{"compound": "MgSiO3", "space_group": "C2/m", "system": "(100) slab, 18.5 Å thick layer", "method": "DFT (LDA)", "ionization potential [eV]": 8.20}